HSE06-D3(BJ)//r2SCAN+rVV10 with a CCSD(T) cluster correction gives the reaction O-H* + InMe3 → O-InMe2* + CH4 (first ligand exchange) on α-cristobalite SiO$_2$(101) bearing 2.4 OSiMe3 groups and 2.4 OH groups per nm² (slab area 1.63 nm² per cell) (remark: not checked against measurements) an E$_{ads}$ before reaction (negative = bound) of -0.73 eV, an overall reaction energy ΔE (isolated reactants → isolated products) of -1.18 eV, a reaction energy from isolated reactants to adsorbed products (before desorption) of -1.42 eV and a gaseous product desorption energy of 0.23 eV.